Computed values

## intermetallic W$_{8}$Pt (space group I4/mmm), at 16 GPa
optB88-vdW results
electronic density of states near the Fermi level (within about 0.2 eV): 0.793 states/eV per atom

## CuAgAs2N4 (space group I-4)
MACE-MPA-0 (machine-learned potential) results
average volume per atom: 12 Å³ per atom

## As$_{2}$SSe$_{2}$ (space group C2/m)
MN12-SX results
effective mass of electrons: 0.20 m_e

## YFeI (space group P-3m1), on the lattice of YGaI
r²SCAN+D3(BJ) results
calculated energy gap: 0.0 eV

## intermetallic Ca$_{5}$Cd$_{4}$Al (space group P4/mmm)
PBEsol results
enthalpy of formation: -0.3 eV atom⁻¹

## iron boride Fe$_{3}$B$_{2}$ (space group P4/mbm)
PBEsol+SOC results
electronic density of states near the Fermi level (within about 0.2 eV): 0.829 states/eV per atom
maximum local spin moment: 1.825 μB
largest orbital moment magnitude on any atom: 0.046 μB

## Zr$_{2}$Ti$_{2}$Si$_{3}$GeTe$_{4}$ (space group C2)
HSE06 results
electronic density of states near the Fermi level (within about 0.4 eV): 0.163 states/eV per atom

## zirconium molybdenum selenide ZrMoSe$_{4}$ (space group Cm), on the lattice of TiMoSe4
optB88-vdW results
electronic density of states near the Fermi level (within about 0.2 eV): 0.494 states/eV per atom